First-principles data

Formula; System; Method; Remark; Log10 of the forward rate per second (at 125 °C); Log10 of the forward rate per second (at 400 °C); Log10 of the reverse rate per second (at 125 °C); Log10 of the reverse rate per second (at 400 °C)
a regular Hf-O bond near the interface of amorphous HfO2 on amorphous In2O3; 2.0 Å into the amorphous HfO2 from interface 1, total charge 0, reaction: among the atoms of Hf-O + HF, a step that breaks In-O, In-O, In-O, In-O, In-O, Hf-O, Hf-O, Hf-F, Hf-O, Hf-O and Hf-F and forms In-O, In-O, In-O, In-O, Hf-O, Hf-O, Hf-F, Hf-F, Hf-O and Hf-O; r2SCAN + transition-state theory with a kT/h prefactor; "one path at one site in one model; a more direct path may be much lower; may include a change elsewhere in the stack; not checked against measurements"; -5.1; 2.5; 2.3; 6.9